Computed values

Q: What does PBE+D3(BJ) give for Mo4S3Se4Te (space group Cm) ([010] axis strained uniaxially by +0.8%) (remark: doubtful)?
A: The CBM effective mass is 0.63 mₑ.

Task: estimate the PBEsol result for 3C-SiC (space group F-43m) (+1.2% uniaxial strain along [001]).
Answer: CBM effective mass 0.29 mₑ
In experiments on unstrained SiC (3C, F-43m), the electron mass is 0.32 m_e (conductivity).